Calculated properties

According to scalar-relativistic ωB97M-V, a free pair of neutral niobium and osmium atoms (lowest electronic state found, unrestricted calculation) (remark: unlike r2SCAN's) has a net number of unpaired electrons at 0.8 Å of 1.

According to DFT-LDA, wurtzite Al0.75Sc0.25N with Y on 16.7% of the cation sites (stress-free, one quasi-random Al28Sc12Y8N48 cell, uniform polarization reversal through the layered hexagonal structure) (remark: not checked against measurements) has a polarization reversal barrier of 75.5 meV per formula unit and an energy difference between the reversed and initial states at fixed dopant positions of -1.2 meV per formula unit.

According to binary-encounter-Bethe (BEB) theory on Hartree-Fock orbitals with an ωB97M-V threshold, gaseous HSCH2CH2SH (name: 1,2-ethanedithiol) (remark: not checked against measurements) has a total electron-impact ionization cross section at 70 eV of 13.0 Å², a total electron-impact ionization cross section at 100 eV of 12.3 Å², a total electron-impact ionization cross section at 200 eV of 9.44 Å², a total electron-impact ionization cross section at 500 eV of 5.37 Å² and a total electron-impact ionization cross section at 1000 eV of 3.21 Å².

According to rev-vdW-DF2//r²SCAN+rVV10, the ligand transfer F* + AlCl(CH3)2 → CH3* + AlFCl(CH3), which hands CH3 to the added Al atom (originally bonded to 5 F) on α-AlF₃ (011̄2) surface with one additional AlF₃ unit on it (lateral cell area of 1.92 nm²) (remark: not checked against measurements) has an adsorption energy before reaction (negative if bound) of -1.96 eV, a ΔE_rxn (separated reactants → separated products) of -0.21 eV, a reaction energy before product desorption, relative to the separated reactants of -0.40 eV and an energy change on desorption of the gaseous product of 0.19 eV.

At the PBE0-D3(BJ)//ωB97X-D3(BJ) level, the gas-phase ion-pair formation e⁻ + MeNH2 → CH3⁺ + NH2⁻ + e⁻ (parent molecule: methylamine) (remark: not checked against measurements) shows a 0 K thermochemical limit for the reaction of 12.95 eV.

At the r2SCAN meta-GGA level, V_Ir-mediated Ge_Ir diffusion in face-centered cubic iridium (path: the lowest for long-range travel) shows a migration barrier E_m of 2.17 eV.

At the ωB97M-V//ωB97X-D3(BJ) level, gaseous SnCl2(OtBu) (name: (tert-butoxo)dichlorotin) (remark: the ion is at best metastable) shows a ΔE for cation relaxation from the neutral equilibrium structure of -0.99 eV.

At the ωB97X-D3(BJ) level, gaseous RuH(OSi(NH2)3)(C6H6) shows a permanent dipole moment of 3.89 D.

According to HSE06 hybrid DFT, H replacing O in the Pt(111)/m-HfO₂(010)/Pt(111) MIM stack (d = 1.7 Å from the electrode's outermost plane, interface 1, 2 Hf + 1 Pt coordination, 9.4×10¹³ cm^-2) (remark: one site in one model; run without spin; only its sign was checked against measurements) has an electron Schottky barrier shift (positive if the effective work function rises) of -0.29 eV.

At the PBEsol on r²SCAN+rVV10 geometries level, Al substituting for Hf at the 180° domain wall on (100) in ferroelectric orthorhombic (Pca2_1) Hf₀.₅Zr₀.₅O₂ (tetragonal distortion pattern retained, polar layers in registry, cations ordered in alternating (001) planes, q = -1, defect at fractional coordinates (0, 0, 0) of the nonpolar parent, 51 Å² of wall per defect, wall migration without O atoms leaving their cation tetrahedra) (remark: not checked against measurements; the fixed cell favours places midway through a step; depends on the cell's width; uncorrected for its images' field, which can attract the wall) shows a migration barrier for the domain-wall step through the defect, easier direction of 0.106 eV, an activation energy for the domain wall to step through the defect (harder direction) of 0.109 eV, a highest overall energy barrier for domain-wall motion past the defect in the easier direction of 0.310 eV and an overall barrier to wall passage through the defect, higher-barrier direction of 0.340 eV.

At the HSE06 hybrid DFT level, oxygen vacancy with 2 incorporated hydrogen atoms near the interface of amorphous Al₂O₃ on amorphous InGa₃Zn₂O₈ (at a depth of 0.3 Å in amorphous InGa₃Zn₂O₈ from interface 1) (remark: one site in one model; one charge is only metastable; the glass itself may hold the carrier; this method missed its lab check) shows a +2/0 CTL referenced to the VBM of amorphous InGa₃Zn₂O₈ of 3.37 eV.

According to ωB97M-V//r²SCAN+rVV10, SiHCl₃ adsorbed on the clean, buckled-dimer Si(100)-p(2×2) surface (coverage 0.85 per nm², reacted: split into SiHCl2 (on Si) and Cl (on Si), 1 Si-Cl bond opened) (remark: the same calculation in r2SCAN+rVV10 missed its lab check; other products may be lower) has a reactive adsorption energy relative to the gas-phase molecule (negative = exothermic) of -2.61 eV.